Calculated properties

β-gallia, P replacing Ga (P_Ga), Ga_tet site, +2 charge state by r²SCAN => separation between the phosphorus atom and each of its 2 nearest oxygen atoms 1.54 Å, force constant k of the P–O stretch (2 nearest O atoms) 28.0 eV/Å², distance from P to each of its 3rd to 4th closest O neighbors 1.56 Å, P–O stretching force constant for the 3rd to 4th nearest O atoms 25.2 eV/Å²
cubic MgO (magnesium monoxide) (No. 225), P replacing Mg (P_Mg), q = +1 by GGA-PBEsol => separation between the phosphorus atom and each of its 3 nearest oxygen atoms 1.78 Å, force constant k of the P–O stretch (3 nearest O atoms) 4.9 eV/Å², 4th to 6th shortest P–O interatomic distance 2.42 Å, P–O stretching force constant for the 4th to 6th nearest O atoms -0.6 eV/Å²
rutile tin(IV) oxide (No. 136), P replacing O (P_O), charge state +5, P relaxed off-center, resembling an interstitial–vacancy pair by r²SCAN (remark: its structure depends on the supercell's size) => P–O distance for the 2 nearest O atoms among the neighbors of P and of its initial site 1.61 Å, P–O stretching force constant for the 2 nearest O atoms among the neighbors of P and of its initial site 20.4 eV/Å², d(P–O) for the 3rd closest O neighboring P or its starting site 1.68 Å, P–O stretching force constant for the 3rd nearest O among the neighbors of P and of its initial site 12.1 eV/Å², P–Sn distance for the 2 nearest Sn atoms among the neighbors of P and of its initial site 3.23 Å, P–Sn stretching force constant for the 2 nearest Sn atoms among the neighbors of P and of its initial site 2.1 eV/Å²